DFT results

HfO2:Cr (6.25 cat%) in the monoclinic P21/c phase with compensating V_O on 1.56% of sites (stress-free, one quasi-random Hf30Cr2O63 cell) was studied in r2SCAN+rVV10 (remark: not checked against measurements), where its Hill bulk modulus, BH equals 205 GPa and its Hill average of the shear modulus, μH equals 99 GPa.